DFT results

Task: estimate the r2SCAN+rVV10 result for the (11-20) surface of Zr2C [R-3m] (8.3 Å film).
Answer: specific surface energy 2.78 J m⁻²

Q: What does MACE-MPA-0 (machine-learned potential) give for the (1 0 1) facet of BaRh2B2 [I4/mmm] (thickness t = 7.3 Å)?
A: The specific surface energy is 1.22 J m⁻².

Task: estimate the DFT-PBEsol result for the (11-20) surface of PbHfO3 [R-3] (11.3 Å film).
Answer: specific surface energy 0.77 J m⁻²

Q: What does DFT-HSE06 give for the (11-20) facet of SrAuP [P-6m2] (thickness t = 6.4 Å) (remark: doubtful: it includes the strain energy of another functional's geometry)?
A: The specific surface energy is 0.85 J m⁻².

Task: estimate the DFT-PBEsol result for the (1 0 1) facet of ZrCr2Al4 [I4/mmm] (thickness t = 7.9 Å).
Answer: specific surface energy 1.80 J m⁻²

Task: estimate the DFT-r2SCAN result for the (100) surface of MgPtGa3 [I4mm] (5.7 Å film).
Answer: specific surface energy 0.98 J m⁻²

Task: estimate the N12 result for the (10-10) facet of Zr3MnAl3Si2 [P-62m] (thickness t = 22.7 Å) (remark: doubtful: it includes the strain energy of another functional's geometry).
Answer: specific surface energy 2.06 J m⁻²

Q: What does r2SCAN+D3(BJ)+SOC give for the (0001) facet of hexagonal LaH3O3 (thickness t = 9.5 Å)?
A: The specific surface energy is 0.84 J m⁻².